Calculated properties

According to r2SCAN, the (11-20) surface of HfNb2VC4 in R3m (4.7 Å film) has a surface energy γ of 3.41 J/m2.
At the SevenNet-0 (machine-learned potential) level, the (10-10) surface of wurtzite BeO in P63mc (7.0 Å film) shows a surface energy γ of 1.21 J/m2.
According to revPBE, the (001) surface of δ-hafnium nitride (d_slab = 4.5 Å) (remark: doubtful: it includes the strain energy of another functional's geometry) has a surface energy γ of 1.33 J/m2.
According to r2SCAN, the (10-10) surface of tungsten carbide (WC) in #186 (d_slab = 10.8 Å) has a surface energy γ of 1.77 J/m2. Experiment gives WC (P-6m2) a mean surface energy of 2.8 J/m².